1. Zn replacing Cu at the Σ5 [001](210) symmetrical tilt boundary of fcc Cu, one Zn atom per 0.14 nm² of GB area, tension normal to the GB at 0 K, lateral lattice parameters fixed, 30-site bicrystal, minimum width 3.6 Å, GB spacing 12 Å, strain relative to the length of the clean bicrystal: r²SCAN distance between the Cu-Zn neighbours that the load stretches most (at the highest stress) 3.43 Å, largest pore radius at the highest stress, measured to nuclear positions 2.3 angstrom, peak sideways sliding between neighbouring atoms at σ_max 0.1 angstrom